* 4H-SiC(0001) with bilayer-height steps and H termination away from the reaction site, reaction SiCl2(g) + CH3* → CH2(SiHCl2)* (insertion in a surface bond) at a surface C atom at a step's edge, with an H-terminated C neighbour, 2.62 nm² supercell: ωB97M-V//r2SCAN+rVV10 with a CCSD(T) cluster correction (remark: not checked against measurements) activation barrier (from the adsorbed state) 2.16 eV, transition-state energy (relative to the separated reactants) 1.74 eV, reverse barrier 3.28 eV, overall barrier (largest rise from any state to a later one) 2.16 eV
* H-terminated Si(001)-(2×1) under −3.0% in-plane strain, reaction Si2H6(g) + H* → SiH3* + SiH4(g) (exchange with a surface group; the molecule's Si atom gives one of its own H atoms to the leaving group, and takes the surface's) at a surface Si atom, cell cross-section 2.22 nm² parallel to the surface: rev-vdW-DF2//r2SCAN+rVV10 (remark: not checked against measurements) activation barrier (from the adsorbed state) 1.71 eV, transition-state energy (relative to the separated reactants) 1.41 eV, reverse barrier (from the adsorbed products) 1.87 eV, overall barrier (largest rise from any state to a later one, desorption included) 1.71 eV
* clean W(110) surface, reaction imidazole → N2C3H3* + H* (by N-H scission), cell footprint 1.13 nm²: optB88-vdW//r2SCAN+rVV10 (remark: r2SCAN+rVV10 missed its lab check on barriers) activation barrier (from the adsorbed state) 1.19 eV, transition-state energy (relative to the separated reactants) -1.13 eV
* amorphous SiO2 slab carrying 4.1 F atoms per nm² of surface, etch step (*O)SiF3 + HF(g) + NH3(g) → *OH + NH3(g) + SiF4(g) (HF breaking the last Si-O back bond, with NH3 as the proton's relay; once the site has reacted with 1 HF), Si site with initial Si-F bond lengths of 1.56, 1.57 and 1.57 Å and Si-O of 1.61 Å, cleavage of the 1.61 Å bond, 1.45 nm² surface cell: RPBE//r2SCAN+rVV10 (remark: r2SCAN+rVV10 missed its lab check on barriers; a barrierless path may exist; a higher saddle may lie on the way; a lower adsorbed state, with the proton already passed, may exist; one patch of a glass that a learned potential made; one site of one small amorphous model; the saddle covers only a later part of the step; the surface is metastable, as it has a lower form) activation barrier (from the adsorbed state) -0.05 eV, overall barrier (largest rise from any state to a later one, desorption included) 0.24 eV
* organosilicate glass (SiCOH) with two methyl groups to three Si (modelled as Si27C18O45H54), reaction Si-CH3 + HF → Si-F + CH4 of one molecule with one Si-CH3 bond, at the bond with the lowest transition state found: r2SCAN on r2SCAN+rVV10 geometries (remark: barely checked against measurements; the glass is a bond-switching model; probably about 0.2 eV too low, to judge by coupled cluster on molecules) activation barrier (from the molecule's lowest state beside the bond) 1.73 eV
* hydroxylated m-HfO2(-111) with 2.3 terminal and 2.3 bridging OH groups per nm², reaction O-H* + Ta(NtBu)(NEt2)3 → O-Ta(NtBu)(NEt2)2* + HNEt2 (first ligand exchange), cell cross-section 1.31 nm² parallel to the surface: ωB97M-V//r2SCAN+rVV10 (remark: r2SCAN+rVV10 missed its lab check on barriers) activation barrier (from the adsorbed state) 0.34 eV, transition-state energy (relative to the separated reactants) -1.65 eV, reverse barrier (from the adsorbed products) 0.28 eV, overall barrier (largest rise from any state to a later one, desorption included) 1.34 eV
* amorphous Al2O3 with 7.2 OH/nm², reaction O-H* + Hf(OtBu)4 → O-Hf(OtBu)3* + tBuOH (Hf(OtBu)4 = tetrakis(tert-butoxo)hafnium), cell footprint 2.22 nm²: optB88-vdW//r2SCAN+rVV10 (remark: r2SCAN+rVV10 missed its lab check on barriers; an approximate top, which may be no true saddle; includes a surface proton's move; one patch of a glass that a learned potential made; other bonds change too; the slab has a lower form) activation barrier (from the adsorbed state) 0.22 eV
* Si0.5Ge0.5(100)-(2×1), with one H on each dimer atom, etch step (*GeH)(*Si)2SiF + HF(g) → (*Si)2SiF2 + *GeH2 (HF breaking the Si-Ge dimer bond), at the Si that starts bonded to F at 1.62, Si at 2.35, Si at 2.36 and Ge at 2.46 Å, whose 2.46 Å bond breaks, 1.22 nm² cell: HSE06-D3(BJ)//r2SCAN+rVV10 with a ωB97M-V cluster correction (remark: r2SCAN+rVV10 missed its lab check on barriers; one random arrangement of the alloy) activation barrier (from the adsorbed state) 1.47 eV, transition-state energy (relative to the separated reactants) 1.13 eV, reverse barrier 2.65 eV
* amorphous Si3N4 with 4.3 NH2 and 4.3 NH per nm², reaction NH2* + FC6H4NH2 → C6H5FN* + NH3, 1.16 nm² cell: optB88-vdW//r2SCAN+rVV10 (remark: r2SCAN+rVV10 missed its lab check on barriers; its edge-sharing tetrahedra may be unusually reactive; one patch of a glass that a learned potential made; the adsorbed and transition states count from slightly different forms of the surface; the slab has a lower form) activation barrier (from the adsorbed state) 1.76 eV
* pristine InP(110) surface, reaction MoO2Cl2 → MoO2Cl* + Cl* (dissociative adsorption), cell cross-section 1.47 nm² parallel to the surface: HSE06-D3(BJ)//r2SCAN+rVV10 (remark: r2SCAN+rVV10 missed its lab check on barriers) activation barrier (from the adsorbed state) 0.06 eV, transition-state energy (relative to the separated reactants) -1.70 eV, reverse barrier 0.46 eV
* Ge(110), with one H on each top Ge atom, etch step (*Ge)(*GeH)2GeH + H2O(g) → (*GeH)2GeH(OH) + *GeH (H2O breaking the Ge-Ge back bond), 1.36 nm² cell: rev-vdW-DF2//r2SCAN+rVV10 (remark: r2SCAN+rVV10 missed its lab check on barriers; a higher saddle may lie on the way; the saddle covers only a later part of the step) activation barrier (from the adsorbed state) 1.24 eV, transition-state energy (relative to the separated reactants) 1.10 eV, overall barrier (largest rise from any state to a later one) 1.24 eV
* pristine TiN(100), reaction Ru(dmbd)(CO)3 → Ru(CO)3* + dmbd* (Ru(dmbd)(CO)3 = tricarbonyl(2,3-dimethylbutadiene)ruthenium) at a full inhibitor layer of acetic acid (bound by AcOH → C2H3O2* + ½ H2; 5.6 per nm²), cell footprint 1.78 nm²: optB88-vdW//r2SCAN+rVV10 (remark: not checked against measurements; from a constrained structure, not a true saddle; its electronic state is in doubt) activation barrier (from the adsorbed state) 4.19 eV
* clean silicon (001) surface with a 2×1 reconstruction, reaction SiH2Cl2(g) → SiHCl2* + H* (dissociative adsorption; SiHCl2 goes to the P atom and H to the Si atom) at the two atoms of one dimer (bare Si and bare P), cell cross-section 2.36 nm² parallel to the surface: r2SCAN+rVV10 (remark: this method missed its lab check on barriers; a lower path may exist) activation barrier (from the adsorbed state) 0.57 eV, transition-state energy (relative to the separated reactants) 0.11 eV, reverse barrier 1.65 eV, overall barrier (largest rise from any state to a later one) 0.57 eV
* otherwise clean Si0.75Ge0.25(001)-2×1, strained to the lattice of Si (−1.0%), reaction H* + H* → H2(g) (recombinative desorption) at the two atoms of one dimer (Si-H and Si-H), 2.36 nm² cell: HSE06-D3(BJ)//r2SCAN+rVV10 (remark: r2SCAN+rVV10 missed its lab check on barriers; one random arrangement of the alloy) activation barrier 2.41 eV, reverse barrier (from the adsorbed products) 0.54 eV
* Cu2O(100) with 5.6 bridging OH per nm² (a model of copper's native oxide), reaction HfCp2Me2 → Hf(C5H5)2Me* + Me* (with one of the surface's OH pulled off it and onto the Hf in the product's settled form, so that the unit has no bond to the surface; HfCp2Me2 = bis(cyclopentadienyl)dimethylhafnium), 1.43 nm² cell: optB88-vdW//r2SCAN+rVV10 (remark: r2SCAN+rVV10 missed its lab check on barriers) activation barrier (from the adsorbed state) 1.06 eV, transition-state energy (relative to the separated reactants) 0.07 eV